First-principles data

ZnSe, Vac_Se center, total magnetization (μB): 0 for q = +2, 1 for q = +1 | HISS (remark: one charge is never the lowest (negative U)) | mass-weighted lattice relaxation ΔQ between the +2 and +1 charge states: 7.75 amu^½ Å | maximum ionic displacement between the +2 and +1 charge states: 0.75 Å
HfZrO4 (Pc), vacancy of O next to interstitial H, on the O site with 1 Hf + 2 Zr neighbours at a mean 2.11 Å, net spin 1 μB at charge -2 and 0 μB at charge -3 | DD-r2SCAN | mass-weighted lattice relaxation ΔQ between the -2 and -3 charge states: 3.98 amu^½ Å | maximum ionic displacement between the -2 and -3 charge states: 0.38 Å
baddeleyite-type HfO2, Vac_O-Vac_O, first O site 4-coordinate by Hf, mean 2.20 Å, second O site 3-coordinate by Hf, mean 2.08 Å, spin-only moments 0 μB (charge +2) and 1 μB (charge +1), charge +2 in a higher-lying local minimum | DD-r2SCAN (remark: the pair isn't bound at some charges) | mass-weighted lattice relaxation ΔQ between the +2 and +1 charge states: 3.00 amu^½ Å | maximum ionic displacement between the +2 and +1 charge states: 0.12 Å
diamond cubic Si (Fd-3m), B on Si's site next to Te on Si's site, net spin 0 μB at charge +1 and 1 μB at charge 0 | r2SCAN (remark: depends on the cell's size) | mass-weighted lattice relaxation ΔQ between the +1 and 0 charge states: 0.34 amu^½ Å | maximum ionic displacement between the +1 and 0 charge states: 0.03 Å
4H-SiC, F_i-Mg_Si, at the h site of Si, total magnetic moment 1 μ_B for q = -2 and 0 μ_B for q = -3 | HSE06 (remark: one charge is never the lowest (negative U); the pair isn't bound at some charges) | mass-weighted lattice relaxation ΔQ between the -2 and -3 charge states: 1.36 amu^½ Å | maximum ionic displacement between the -2 and -3 charge states: 0.18 Å
monoclinic ZrO2 (P21/c), Ga_Zr center, spin state with total moment 2 μB for defect charge +1 and 1 μB for defect charge 0, metastable form of the defect at charge +1 | DD-r2SCAN (remark: the same atoms are lower as another defect) | mass-weighted lattice relaxation ΔQ between the +1 and 0 charge states: 2.70 amu^½ Å | maximum ionic displacement between the +1 and 0 charge states: 0.16 Å
hexagonal La2O3 (P-3m1), N on O's site, net spin 0 μB at charge +7 and 1 μB at charge +6, in a metastable form at charge +7 | DD-r2SCAN (remark: it has rearranged away from the named sites; one charge is never the lowest (negative U); an unsure charge correction) | mass-weighted lattice relaxation ΔQ between the +7 and +6 charge states: 3.26 amu^½ Å | maximum ionic displacement between the +7 and +6 charge states: 0.19 Å
α-quartz SiO2, Sn_Si-S_O, spin state with total moment 0 μB for defect charge +2 and 1 μB for defect charge +1, metastable form of the defect at charge +1 | HISS (remark: it has rearranged away from the named sites; one charge is never the lowest (negative U)) | mass-weighted lattice relaxation ΔQ between the +2 and +1 charge states: 8.74 amu^½ Å | maximum ionic displacement between the +2 and +1 charge states: 0.78 Å